First-principles data

crystal, space group, case, method, remark, quadrupole coupling eQVzz/h of ²⁷Al [MHz], net spin on the atom (in its Voronoi cell) [electrons]
w-aluminum nitride, -, "Pd_Al, charge 0, spin 3/2, about C3v symmetry, nucleus: Al with 4 N at 1.88 to 1.89 Å, 3.11 Å from the atom with the most spin, mean of 3 alike", r2SCAN on HSE06 geometries, -, 2.14, 0.006
theta-aluminium oxide, "C2/m, No. 12", "Hf_Al–V_Al center, charge 0, spin 1, on the Al site with 4 O at a mean 1.77 Å and the Al site with 4 O at a mean 1.77 Å, about Cs symmetry, nucleus: Al with 4 O at 1.75 to 1.79 Å, 3.17 Å from the atom with the most spin, mean of 2 alike", r2SCAN on HSE06 geometries, the ground state is unsure, 4.57, -0.001